Calculations on the potassium thorium oxide K<sub>4</sub>ThO<sub>4</sub> (C2/m, monoclinic) with r²SCAN yield an electron band mass of 0.74 m₀.

Calculations on CsCaI3 (R-3c) with r²SCAN yield an electron band mass of 0.70 m₀.

With GGA-PBEsol, we obtain for the potassium gold copper phosphide K<sub>4</sub>AuCuP<sub>2</sub> (C2/m, monoclinic) an electron band mass of 0.33 m₀.

With SG4, we obtain for a two-dimensional crystal of Bi<sub>5</sub>SbS<sub>4</sub>Te<sub>5</sub> (Cm, monoclinic) (2 layers thick) an electron band mass of 0.11 m₀.

With LDA, we obtain for the strontium silver telluride SrAg<sub>2</sub>Te<sub>2</sub> (P-3m1, trigonal) an electron band mass of 0.08 m₀.

Calculations on a two-dimensional crystal of SnTeS<sub>4</sub> (Pmn2<sub>1</sub>, orthorhombic) (1L) with HISS (remark: doubtful) yield an electron band mass of 0.41 m₀.

Calculations on rosiaite-type calcium metaantimonate with LDA yield an electron band mass of 0.37 m₀.

With GGA-PBEsol, we obtain for the potassium sodium thallium chloride KNaTl<sub>2</sub>Cl<sub>8</sub> (I-4, tetragonal) an electron band mass of 0.52 m₀.

Calculations on a two-dimensional crystal of indium monosulfide (InS) (R-3m, rhombohedral) (3 layers thick) with OFR2 yield an electron band mass of 0.21 m₀.

With rVV10, we obtain for a two-dimensional crystal of ordered GeS<sub>0.25</sub>Se<sub>0.75</sub> (P2<sub>1</sub>/m, monoclinic) (1L) (remark: doubtful) an electron band mass of 0.20 m₀.

With HSE06, we obtain for SrCa2V2O8 (C2/m) an electron band mass of 1.85 m₀.

Calculations on Fr5Br4I (Immm) with r2SCAN+D3(BJ) yield an electron band mass of 0.34 m₀.